compound; symmetry; functional; rigidity modulus [GPa]; Young's modulus E [GPa]
Sr3ZrTi2N6; Pmmn; r2SCAN; 52; 138
InSnAsO6; P-31c; r2SCAN+rVV10; 90; 231
K4Na14Ba9O18; C2/m; r2SCAN+rVV10; 28; 70
YNb3O9; P21; r2SCAN; 78; 197